## vapor-phase ligand metathesis of PtH₃F₃ with SiH₄ giving PtH₄F₂ and SiH₃F
ωB97X-D3(BJ) results
remark: a species has a lower, rearranged form; a species is a high-lying triplet, not what would really form
length of the newly formed Pt–H bond in the first product: 1.61 Å
Mayer bond order of the new Pt-H bond in the first product: 0.74
Hirshfeld charge of Pt in the first product: 0.53 e

## gas-phase ligand exchange PtH2(CH3)Cp + BH3 → PtH3Cp + BH2CH3
ωB97X-D3(BJ) results
length of the newly formed Pt–H bond in the first product: 1.55 Å
Mayer bond order of the new Pt-H bond in the first product: 0.88
Hirshfeld charge of Pt in the first product: 0.25 e
B–C internuclear separation for the new bond in the second-listed product: 1.56 Å
Mayer bond order between the newly bonded B and C atoms in the second product: 1.16
net charge on B in the second product from Hirshfeld population analysis: 0.18 e